r2SCANh predicts that SrZn(CN₂)₂ (Ccce) has a calculated band gap with spin-orbit coupling of 4.80 eV and an energy above competing phases of 43 meV/atom.
r2SCAN's bands with HSE06's correction to the gap (with spin-orbit coupling) predicts that InGaO₃ (R3c) (temperature: 300, carriers: electrons, doping: 19) has a calculated band gap with spin-orbit coupling of 3.40 eV. In the lab, InGaO3 (β-Ga2O3 type, C2/m) shows a band gap of 3.3 eV (approximate).
hybrid DFT (HSE06) gives Ba8HfTi7O24 (I4mm) a calculated band gap with spin-orbit coupling of 3.39 eV, a density of 6.34 g/cm³ and an energy above competing phases of 6 meV/atom.
r2SCAN's bands with HSE06's correction to the gap (with spin-orbit coupling) gives CuAgP₄ (P2₁) (temperature: 600, carriers: holes, doping: 19) a calculated band gap with spin-orbit coupling of 1.46 eV.
hybrid DFT (HSE06) predicts that CuGaGeSiAs₄ (I4̄) has a calculated band gap with spin-orbit coupling of 0.98 eV and an energy above competing phases of -3 meV/atom.
r2SCAN+U gives Ag₃Cr₇O₁₂ (P6₃/mcm) a calculated band gap with spin-orbit coupling of 2.24 eV.
r2SCANh predicts that Bi₂O₃ (R3̄c) has a calculated band gap with spin-orbit coupling of 3.04 eV and an energy above competing phases of 53 meV/atom. When Bi2O3 (cubic) is measured, the band gap is 2.9 eV (300 K, approximate).
r2SCAN's bands with HSE06's correction to the gap (with spin-orbit coupling) gives SnWMo2O8 (Cm) (temperature: 300, carriers: electrons, doping: 19) a calculated band gap with spin-orbit coupling of 2.24 eV.
hybrid DFT (HSE06) predicts that Ba₄Zr₃TeO₁₂ (Im3̄m) has a calculated band gap with spin-orbit coupling of 2.73 eV.
hybrid DFT (HSE06) gives LiAlW7Si13N28 (R3) a calculated band gap with spin-orbit coupling of 2.87 eV.
r2SCANh gives YAu₈Sc₇S₁₆ (Pm) a calculated band gap with spin-orbit coupling of 2.33 eV, a density of 6.11 g/cm³ and an energy above competing phases of 68 meV/atom.
hybrid DFT (HSE06) predicts that Ti₅WO₁₃ (P2₁/c) has a calculated band gap with spin-orbit coupling of 3.65 eV, a density of 5.19 g/cm³ and an energy above competing phases of 44 meV/atom.
r2SCANh predicts that Ag₇HgZrTa₇O₂₄ (R3) has a calculated band gap with spin-orbit coupling of 2.96 eV, a density of 9.19 g/cm³ and an energy above competing phases of 20 meV/atom.
r2SCAN+U predicts that Na₁₄Cu₇Ti₅Sn₂O₂₈ (P1̄) has a calculated band gap with spin-orbit coupling of 1.67 eV.
r2SCAN's bands with HSE06's correction to the gap (with spin-orbit coupling) gives La₃AlTe₆ (Cmc2₁) (temperature: 900, carriers: holes, doping: 19) a calculated band gap with spin-orbit coupling of 1.66 eV.
B3LYP predicts that Li₅Al₃B₂Te₁₀ (I4̄) has a calculated band gap with spin-orbit coupling of 3.02 eV and an energy above competing phases of 90 meV/atom.